crystal  space group  case  theory  lattice thermal diffusivity [mm²/s]  heat-capacity-weighted anharmonic linewidth-to-frequency ratio in percent
K2Mg(H2P2O7)2·2H2O  P-1  at 300 K  r2SCAN  0.68  4.0
LiPbP3O9  P-1  at 300 K  r2SCAN  0.68  3.7